Calculated properties

| Formula | Space group | System | Theory | Remark | Result |
|---|---|---|---|---|---|
| h-boron nitride | P6<sub>3</sub>/mmc, No. 194 | W interstitial (W<sub>i</sub>), best-case growth conditions for incorporation, μ_W = 0 eV with the elemental standard state as zero | r2SCAN+rVV10 with HSE06 band edges | a lower state may be missing; an unsure finite-size correction; not checked against measurements | ΔE<sub>f</sub>(q = +3) with the Fermi energy at the VBM 2.51 eV; ΔE<sub>f</sub>(q = +2) with the Fermi energy at the VBM 2.57 eV |
| hafnium zirconate | P2<sub>1</sub>, No. 4 | Cr substituting for Zr (Cr<sub>Zr</sub>), ordered alloy, under the most favorable growth conditions for the defect, Δμ_Cr = -4.49 eV and Δμ_Zr = -9.04 eV relative to the elemental phases | r2SCAN with HSE06 band edges | not checked against measurements | ΔE<sub>f</sub>(q = +2) with the Fermi energy at the VBM -0.95 eV; ΔE<sub>f</sub>(q = +1) with the Fermi energy at the VBM -0.04 eV; ΔE<sub>f</sub>(q = 0) with the Fermi energy at the VBM 1.39 eV; ΔE<sub>f</sub>(q = -1) with the Fermi energy at the VBM 3.42 eV; ΔE<sub>f</sub>(q = -2) with the Fermi energy at the VBM 7.86 eV; ΔE<sub>f</sub>(q = -4) with the Fermi energy at the VBM 18.97 eV |
| yttrium aluminum garnet (Y<sub>3</sub>Al<sub>5</sub>O<sub>12</sub>) | - | C interstitial (C<sub>i</sub>), best-case growth conditions for incorporation, μ_C = 0 eV with the elemental standard state as zero | r2SCAN with HSE06 band edges | a lower state may be missing; an unsure finite-size correction; not checked against measurements | ΔE<sub>f</sub>(q = +4) with the Fermi energy at the VBM -5.44 eV; ΔE<sub>f</sub>(q = +3) with the Fermi energy at the VBM -2.56 eV |
| GaAl<sub>7</sub>N<sub>8</sub> | Cm, No. 8 | Mo substituting for Al (Mo<sub>Al</sub>), ordered alloy, 4b site with 4 N nearest neighbors at an average distance of 1.89 Å, chemical potentials set to those of the pure elements | HSE06 | a hybrid suits this metal reservoir poorly; not checked against measurements | ΔE<sub>f</sub>(q = -1) with the Fermi energy at the VBM 9.89 eV; ΔE<sub>f</sub>(q = -2) with the Fermi energy at the VBM 14.94 eV |